{"compound": "α-cristobalite SiO2(101) with a single-silanol density of 4.9 nm⁻²", "system": "band of the antisymmetric Si-O stretch of O bonded to two Si (one mode per cell) at the reacting site after the step O-H* + SiMe3(NEt2) → O-SiMe2(NEt2)* + CH4, 1.6 nm² cell", "method": "DFT (PBEsol)", "remark": "not checked against measurements; the product may have lower forms; rough, from few k-points", "absolute IR intensity A per cell (E ∥ surface, both directions summed) [km/mol]": 150}